{"compound": "gas-phase ion-pair formation e⁻ + SiF3(NEtMe) → SiF3⁻ + NEtMe⁺ (rearranged) + e⁻", "method": "r2SCAN-D4//ωB97X-D3(BJ)", "remark": "not checked against measurements", "thermochemical threshold energy at 0 K [eV]": 7.36}